At the CHGNet 0.3.0 (machine-learned potential) level, tetragonal TlAlH4 in No. 140 (biaxial ε∥ = +1.5%, (001) plane) shows an E(ε) − E(0) of 0.763 meV/atom and an average in-plane normal stress (+ tensile, − compressive) of 0.617 GPa.
According to SevenNet-l3i5 (machine-learned potential), rhombohedral IrCo in No. 166 (biaxial ε∥ = -0.75%, (0001) plane) (remark: not the ground state) has an E(ε) − E(0) of 3.215 meV/atom and an average in-plane normal stress (+ tensile, − compressive) of -5.541 GPa.